[r²SCAN+rVV10] zirconium(II) chloride (space group No. 2): bulk modulus = 33 GPa
[r²SCAN] Ba3PdGe2 (space group Cmcm): bulk modulus = 32 GPa